First-principles data

Crystal & System & Method & Remark & Formation energy with respect to the stoichiometric interface and N$_2$ at 0 K, without corrections [eV per N added] \\
\hline
(001)-oriented polar orthorhombic Hf$_{0.5}$Zr$_{0.5}$O$_2$ (space group Pca2_1) between short-circuited tantalum-terminated TaN(111) electrodes & 8-cation-layer single-domain film, chemically ordered alloy, rock-salt TaN electrodes strained to match it, abrupt interfaces, polarization relative to cubic fluorite, N-enriched top interface (1/2 atom added per outermost cation), polarized toward the bottom electrode & RPBE on r2SCAN+rVV10 geometries & not checked against measurements; an electrode reconstructed; an electrode reconstructed in the reference capacitor; includes any change in the interface's reconstruction & -3.30 \\
(001)-oriented polar orthorhombic Hf$_{0.5}$Zr$_{0.5}$O$_2$ (space group Pca2_1) between short-circuited oxygen-terminated IrO$_2$(100) electrodes & 8 cation planes thick, ordered alloy, rutile IrO2 strained to fit the film, abrupt single-domain model, polarization counted from cubic fluorite, with 1/2 N added for each outermost cation at its top interface, polarized away from the top interface & RPBE on r2SCAN+rVV10 geometries & not checked against measurements; an electrode reconstructed; the reference film became distorted at an interface; includes any change in the interface's reconstruction & 2.31 \\